## C5H11F4N2P (space group P-1)
r²SCAN+rVV10 results
number of 2p electrons per carbon atom in filled states: 2.9
normalized first moment of the occupied C 2p projected density of states about the VBM: -5.35 eV
number of 1s electrons per hydrogen atom in filled states: 0.7
normalized first moment of the occupied H 1s projected density of states about the VBM: -5.10 eV
number of 3p electrons per phosphorus atom in filled states: 1.5
normalized first moment of the occupied P 3p projected density of states about the VBM: -7.31 eV

## Au2RhIn (space group I-4m2)
r2SCAN results
plasma frequency ωp: 5.97 eV
rms Fermi velocity ⟨v_F²⟩^(1/2): 8.75 ×10⁵ m/s
λ × ρ0: 12.2 ×10⁻¹⁶ Ω m²
minimum plasma frequency: 5.01 eV
largest intraband plasma frequency: 7.53 eV
resistivity scaling figure of merit ρλ for the best axis: 7.69 ×10⁻¹⁶ Ω m²

## YMg3Ag (space group P21/m)
r2SCAN results
formation enthalpy: -0.15 eV per atom

## Ca3BiO6 (space group R-3)
r2SCAN results
stiffness matrix element C11: 141 GPa
stiffness matrix element C12: 75.4 GPa
stiffness matrix element C13: 76.9 GPa
stiffness matrix element C33: 129 GPa
stiffness matrix element C44: 15.8 GPa
stiffness matrix element C14: 6.7 GPa